First-principles data

WN2 [P-6m2] / r2SCAN meta-GGA / min. optical phonon freq. at Γ (imag. as negative) 564.9 1/cm / one-third of the trace of the high-frequency dielectric tensor 13.24 / n_avg (long-wavelength limit, mean over directions) 3.639